Calculated properties

Formula; Space group; Case; Functional; Remark; Result
intermetallic Li₂InMg; Fm3̄m, No. 225; at 2 GPa; PBEsol; -; "density of states within about 0.2 eV of the Fermi level 0.285 states/eV per atom; shear modulus (Hill average) 28.10 GPa; Young's modulus (Hill average) 68.82 GPa; elastic constant C11 57.12 GPa; elastic constant C12 33.93 GPa; elastic constant C44 50.08 GPa"
FePSe3; R-3; -3.6% biaxial strain in the (0001) plane, other dimensions held; PBE+D3(BJ); doubtful; "density of states within about 0.2 eV of the Fermi level 0.321 states/eV per atom; energy relative to the unstrained cell 33.67 meV/atom; mean in-plane stress, positive in tension -8.841 GPa"
2H-Ag; -; -0.5% uniaxial strain along [0001]; PBE; -; "density of states within about 0.2 eV of the Fermi level 0.295 states/eV per atom; energy relative to the unstrained cell 0.173 meV/atom; uniaxial stress, positive in tension -0.579 GPa"
tetragonal BaNi₂As₂; I4/mmm, No. 139; -1.2% uniaxial strain along [110]; PBE; -; density of states within about 0.2 eV of the Fermi level 0.758 states/eV per atom
titanium selenide (TiSe₂); -; 2D sheet, -0.5% biaxial strain in its plane; r2SCAN; -; "density of states within about 0.2 eV of the Fermi level 0.194 states/eV per atom; energy relative to the unstrained cell 0.854 meV/atom; mean in-plane stress, positive in tension -0.457 N/m"
TaMoSe₂Te₂; P3m1, No. 156; +2.4% biaxial strain in the (0001) plane; r2SCAN; -; density of states within about 0.2 eV of the Fermi level 0.488 states/eV per atom
SeMoO6; P4/mmm; -; PBEsol+U; -; density of states within about 0.2 eV of the Fermi level 0.453 states/eV per atom
LaVO₂S; P4/mmm, No. 123; -; PBE; not the ground state; "density of states within about 0.2 eV of the Fermi level 0.553 states/eV per atom; spin polarisation near the Fermi level 45.91 %"
L12 AgPt₃; -; -4.5% uniaxial strain along [001]; r2SCAN; -; "density of states within about 0.2 eV of the Fermi level 0.842 states/eV per atom; mean Fermi velocity 4.394 10⁵ m/s; energy relative to the unstrained cell 9.867 meV/atom; uniaxial stress, positive in tension -4.045 GPa"
tin zirconium niobium oxide (Sn₂ZrNbO₆); R3m, No. 160; on the lattice of Sn2ZrTiO6; PBEsol; -; density of states within about 0.2 eV of the Fermi level 0.456 states/eV per atom
Cd; Fm3̄m, No. 225; -; PBEsol; -; "density of states within about 0.2 eV of the Fermi level 0.378 states/eV per atom; mean Fermi velocity 14.48 10⁵ m/s; elastic constant C11 87.49 GPa; elastic constant C12 47.58 GPa; elastic constant C44 -3.73 GPa"
GaBSb₂; R3m, No. 160; -; SCAN; doubtful; density of states within about 0.2 eV of the Fermi level 0.036 states/eV per atom